Relaxed structures from a DFT study of interstitial C at the metastable form of the coincidence interface of C54 TiSi2(001) with N-terminated wurtzite AlN(000-1)

They can include metastable forms and reference structures, such as a clean host or a free molecule. Learned potentials proposed many of the starting structures, and made any amorphous part.

A slab (Al36CN36Si54Ti27, net moment 0.9 μB), relaxed in r2SCAN with the first 30 atoms held:
154
Lattice="9.5153 0 0 4.7153 8.2648 0 0 0 36.88" pbc="T T F"
N 11.171 5.067 13.536
N 3.264 2.288 13.556
N 4.846 5.055 13.551
N 8.016 5.071 13.63
N 9.573 7.799 13.648
N 6.41 7.801 13.685
N 6.425 2.31 13.767
N 9.617 2.317 13.761
N 12.746 7.788 13.779
Al 3.284 0.491 14.213
Al 4.761 3.267 14.203
Al 11.278 3.281 14.186
Al 6.401 5.943 14.205
Al 12.765 5.861 14.19
Al 9.617 5.959 14.163
Al 6.406 0.45 14.312
Al 9.639 0.461 14.348
Al 8.016 3.275 14.295
Si 3.304 4.128 16.388
Si 3.281 1.24 16.669
Si 5.774 5.519 16.674
Si 10.285 5.495 16.679
Si 0.882 0.023 16.814
Si 5.889 0.046 16.786
Ti 5.778 2.685 16.751
Ti 10.445 2.698 16.806
Si 8.1 3.957 16.783
Ti 8.064 6.863 16.813
Ti 12.829 6.898 16.798
Si 8.169 1.311 16.921
C 7.953 1.374 6.167
N 9.148 0.692 6.276
N 7.958 2.761 6.316
N 6.738 0.662 6.368
N 3.319 0.488 6.515
N 6.417 5.955 6.508
N 9.625 5.989 6.545
N 11.207 3.232 6.584
N 4.78 3.259 6.593
N 12.762 5.922 6.591
Al 8.023 5.188 6.84
Al 9.572 7.804 6.813
Al 3.244 2.305 6.867
Al 11.183 5.041 6.87
Al 4.836 5.065 6.87
Al 6.596 7.717 6.852
Al 6.256 2.39 7.011
Al 9.712 2.367 6.954
Al 12.735 7.641 6.987
N 9.584 2.282 8.849
N 8.011 4.991 8.767
N 6.365 7.84 8.759
N 9.645 7.852 8.775
N 3.261 2.303 8.885
N 6.437 2.301 8.885
N 11.187 5.048 8.89
N 4.837 5.055 8.886
N 12.756 7.823 8.869
Al 3.289 0.47 9.218
Al 6.42 5.972 9.222
Al 9.602 5.982 9.192
Al 4.831 3.229 9.304
Al 11.189 3.216 9.274
Al 12.767 5.967 9.29
Al 6.467 0.475 9.371
Al 9.615 0.467 9.362
Al 8.02 3.205 9.361
N 3.276 0.44 11.189
N 4.864 3.212 11.241
N 11.172 3.207 11.226
N 6.444 5.993 11.184
N 9.573 5.993 11.169
N 12.769 5.998 11.232
N 6.463 0.471 11.304
N 9.62 0.467 11.297
N 8.023 3.214 11.292
Al 3.261 2.285 11.641
Al 4.851 5.065 11.64
Al 11.167 5.064 11.611
Al 8.014 5.077 11.694
Al 6.425 7.803 11.736
Al 9.568 7.802 11.704
Al 6.426 2.31 11.771
Al 9.621 2.306 11.778
Al 12.758 7.796 11.786
Si 4.47 3.389 18.813
Ti 11.666 4.774 18.78
Ti 4.541 0.64 18.87
Si 2.23 2.041 18.873
Si 6.93 2.03 18.921
Si 9.27 3.378 18.927
Ti 6.906 4.779 18.888
Si 4.564 6.165 18.871
Si 9.326 6.17 18.887
Si 6.841 7.52 18.906
Si 11.615 7.513 18.917
Ti 9.311 0.637 19.023
Ti 6.938 0.632 21.047
Ti 2.163 0.654 21.033
Si 4.574 2.06 21
Si 2.114 3.394 20.999
Si 6.882 3.384 21.04
Ti 4.536 4.762 21.012
Ti 9.281 4.789 21.042
Si 11.706 6.134 21.004
Si 6.937 6.17 21.044
Si 9.233 7.529 21.026
Si 9.324 2.057 21.078
Si 4.487 7.475 21.078
Si 5.693 1.334 23.127
Ti 10.464 6.823 23.135
Si 0.949 1.318 23.163
Ti 3.349 2.72 23.156
Ti 8.108 2.724 23.185
Si 5.761 4.111 23.157
Si 10.527 4.1 23.152
Si 3.308 5.436 23.16
Si 8.056 5.443 23.181
Ti 5.711 6.829 23.19
Si 8.099 8.236 23.154
Si 12.865 8.228 23.178
Si 10.453 8.242 25.212
Si 3.306 1.327 25.279
Si 8.072 1.334 25.327
Ti 5.717 2.704 25.274
Ti 10.481 2.704 25.283
Si 3.374 4.115 25.338
Si 5.726 5.407 25.325
Si 10.48 5.443 25.297
Ti 12.879 6.829 25.296
Ti 8.084 6.857 25.305
Si 5.695 8.258 25.293
Si 8.129 4.103 25.365
Si 11.597 7.635 27.271
Ti 4.483 0.561 27.38
Si 6.789 1.912 27.413
Si 4.521 3.298 27.449
Si 9.427 3.443 27.402
Si 9.376 6.162 27.429
Si 6.778 7.622 27.443
Ti 9.252 0.657 27.498
Si 2.175 1.942 27.463
Si 4.734 6.173 27.458
Ti 6.962 4.777 27.57
Ti 11.726 4.91 27.558
Si 8.072 2.621 29.187
Si 7.962 6.732 29.317
Si 12.97 6.995 29.298
Si 4.65 2.034 29.537
Si 2.277 3.166 29.546
Ti 4.579 4.624 29.544
Ti 10.422 7.479 29.465
Ti 9.407 4.704 29.573
Si 11.719 5.357 30.389

A slab (Al36N36Si54Ti27, net moment 2.6 μB), relaxed in r2SCAN with the first 30 atoms held:
153
Lattice="9.5153 0 0 4.7153 8.2648 0 0 0 36.88" pbc="T T F"
N 11.171 5.067 13.536
N 3.264 2.288 13.556
N 4.846 5.055 13.551
N 8.016 5.071 13.63
N 9.573 7.799 13.648
N 6.41 7.801 13.685
N 6.425 2.31 13.767
N 9.617 2.317 13.761
N 12.746 7.788 13.779
Al 3.284 0.491 14.213
Al 4.761 3.267 14.203
Al 11.278 3.281 14.186
Al 6.401 5.943 14.205
Al 12.765 5.861 14.19
Al 9.617 5.959 14.163
Al 6.406 0.45 14.312
Al 9.639 0.461 14.348
Al 8.016 3.275 14.295
Si 3.304 4.128 16.388
Si 3.281 1.24 16.669
Si 5.774 5.519 16.674
Si 10.285 5.495 16.679
Si 0.882 0.023 16.814
Si 5.889 0.046 16.786
Ti 5.778 2.685 16.751
Ti 10.445 2.698 16.806
Si 8.1 3.957 16.783
Ti 8.064 6.863 16.813
Ti 12.829 6.898 16.798
Si 8.169 1.311 16.921
N 6.453 0.465 6.482
N 11.194 3.222 6.532
N 6.423 5.975 6.524
N 3.279 0.465 6.561
N 9.617 0.466 6.554
N 4.854 3.226 6.571
N 8.024 3.22 6.554
N 9.598 5.972 6.574
N 12.767 5.978 6.575
Al 12.693 7.79 6.848
Al 6.445 2.231 6.875
Al 3.213 2.326 6.88
Al 9.66 2.331 6.881
Al 11.235 5.019 6.86
Al 4.844 5.12 6.859
Al 7.954 5.081 6.88
Al 6.41 7.753 6.873
Al 9.637 7.848 6.871
N 3.291 2.286 8.833
N 6.445 2.316 8.824
N 9.577 2.281 8.829
N 4.838 5.025 8.843
N 8.029 5.029 8.829
N 11.156 5.069 8.846
N 6.394 7.842 8.825
N 9.569 7.803 8.827
N 12.772 7.836 8.832
Al 11.182 3.217 9.221
Al 6.422 5.975 9.227
Al 12.766 5.988 9.215
Al 3.275 0.458 9.309
Al 6.461 0.469 9.267
Al 9.61 0.469 9.347
Al 4.864 3.214 9.316
Al 8.021 3.21 9.339
Al 9.588 5.975 9.31
N 3.275 0.452 11.228
N 4.867 3.207 11.232
N 11.181 3.208 11.188
N 6.433 5.988 11.189
N 9.582 5.986 11.222
N 12.77 5.995 11.192
N 6.457 0.472 11.258
N 9.617 0.471 11.293
N 8.022 3.21 11.282
Al 4.843 5.065 11.643
Al 11.185 5.059 11.623
Al 3.261 2.295 11.662
Al 8.004 5.068 11.702
Al 6.412 7.802 11.741
Al 9.579 7.811 11.715
Al 6.433 2.298 11.766
Al 9.622 2.306 11.767
Al 12.75 7.797 11.756
Si 4.469 3.387 18.814
Ti 11.666 4.773 18.779
Ti 4.54 0.639 18.869
Si 2.229 2.04 18.873
Si 6.929 2.029 18.922
Si 9.269 3.377 18.927
Ti 6.905 4.778 18.887
Si 4.564 6.164 18.872
Si 9.326 6.169 18.887
Si 6.84 7.518 18.906
Si 11.614 7.511 18.917
Ti 9.31 0.636 19.023
Ti 6.937 0.631 21.047
Ti 2.161 0.652 21.033
Si 4.573 2.058 21
Si 2.112 3.393 20.999
Si 6.881 3.383 21.039
Ti 4.535 4.76 21.012
Ti 9.279 4.788 21.042
Si 11.705 6.132 21.004
Si 6.936 6.169 21.044
Si 9.232 7.528 21.026
Si 9.322 2.056 21.078
Si 4.485 7.474 21.078
Si 5.691 1.332 23.126
Ti 10.463 6.821 23.135
Si 0.948 1.316 23.163
Ti 3.347 2.718 23.156
Ti 8.106 2.722 23.185
Si 5.759 4.109 23.157
Si 10.525 4.098 23.152
Si 3.306 5.434 23.16
Si 8.054 5.441 23.181
Ti 5.709 6.827 23.19
Si 8.097 8.233 23.153
Si 12.863 8.226 23.178
Si 10.45 8.24 25.211
Si 3.304 1.325 25.279
Si 8.07 1.332 25.327
Ti 5.715 2.701 25.273
Ti 10.479 2.701 25.283
Si 3.372 4.113 25.339
Si 5.723 5.405 25.325
Si 10.478 5.44 25.297
Ti 12.877 6.826 25.296
Ti 8.082 6.855 25.305
Si 5.693 8.255 25.292
Si 8.127 4.1 25.365
Si 11.594 7.632 27.271
Ti 4.481 0.558 27.38
Si 6.787 1.91 27.412
Si 4.52 3.296 27.449
Si 9.424 3.439 27.402
Si 9.373 6.158 27.429
Si 6.775 7.619 27.442
Ti 9.249 0.654 27.498
Si 2.172 1.938 27.465
Si 4.732 6.17 27.458
Ti 6.959 4.774 27.57
Ti 11.723 4.907 27.558
Si 8.071 2.617 29.186
Si 7.958 6.729 29.316
Si 12.967 6.993 29.297
Si 4.639 2.03 29.537
Si 2.27 3.163 29.547
Ti 4.576 4.621 29.544
Ti 10.418 7.475 29.465
Ti 9.404 4.701 29.573
Si 11.717 5.355 30.389
